## C14H18Ag2Cl4N2 (C2/m, no. 12), ε_biax = -3% in the (001) plane
HSE06+D3 results
calculated energy band gap: 1.4 eV